γ-germanium(IV) nitride (Fd3̄m), -2.4% biaxial strain in the (110) plane, other dimensions held
functional: PET-OMAD-S (machine-learned potential)
E_strain: 21.58 meV atom⁻¹
average of the two in-plane principal stresses (tension taken as positive): -15.41 GPa

Ag2 Se1 Te2 (C2/m)
functional: LAK
average DOS within approximately ±0.2 eV of the Fermi level: 0.507 states/eV per atom

O1 P3 Ta1 Y2 (Immm)
functional: SevenNet-0 (machine-learned potential)
formation energy: -1.4 eV per atom

Ru2CoSi (F-43m)
functional: optPBE-vdW
remark: without LO-TO splitting
highest Γ-point phonon frequency: 229 1/cm

C₄HClN₂S₂ (P2₁/c), at 1 GPa
functional: r2SCAN+D3(BJ)
calculated band gap Eg: 1.6 eV

NiAs-type IrSn (P63/mmc), at 3 GPa
functional: r2SCAN
average DOS within approximately ±0.2 eV of the Fermi level: 0.364 states/eV per atom
mean magnitude of the group velocity on the Fermi surface: 8.360 10⁵ m/s

Ni4Au5 (I4/mmm), on the lattice of Pd4Au5
functional: r2SCAN
net magnetization: 0.3 μ_B/atom

In2 Ir3 Sr1 (P6/mmm)
functional: SevenNet-0 (machine-learned potential)
lowest optical phonon frequency at Γ (imaginary shown as negative): -126.2 1/cm

Sr₃WO₆ (tristrontium tungstate) (C2/m), +2% biaxial strain in the (010) plane
functional: HSE06
a: 10.32 Å
b-axis lattice constant: 5.826 Å
c-axis length: 6.095 Å
density: 5.899 g/cm³
mean distance to the closest neighbouring atom: 2.100 Å
shortest W nearest-neighbour distance: 1.928 Å

Bi3 O2 Sr7 (I4/mmm)
functional: HSE06
formation energy: -1.6 eV per atom

L12 titanium trialuminide (Pm3̄m), -0.75% biaxial strain in the (001) plane
functional: EAM (force field)
E_strain: 1.046 meV atom⁻¹
average of the two in-plane principal stresses (tension taken as positive): -1.371 GPa

K1 Sc1 Se2 (P3m1)
functional: r2SCAN
remark: doubtful: the cell is unstable against strain in DFT
second-order elastic constant C11: 69.58 GPa
second-order elastic constant C12: 23.60 GPa
second-order elastic constant C13: 20.26 GPa
second-order elastic constant C33: 91.59 GPa
second-order elastic constant C44: -25.02 GPa

Ag1 F6 Ga1 Sn1 (P3), +1.5% biaxial strain in the (0001) plane, other dimensions held
functional: HLE17
calculated band gap Eg: 4.9 eV

La3 Mg3 Ni1 Pd2 (P6̄2m), -1% biaxial strain in the (10-10) plane
functional: MACE-MPA-0 (machine-learned potential)
volume: 24 Å³ per atom

Fe1 Ni3 (I4/mmm), on the lattice of Ni3Sn
functional: rVV10
net magnetization: 1.2 μ_B/atom
lab value: unstrained Fe1 Ni3 (Cu3Au type, Pm-3m): saturation moment per atom = 1.2 μB (0 K, ordered state)

Ag1 Co3 Cu3 (I4mm)
functional: PBEsol
net magnetization: 0.7 μ_B/atom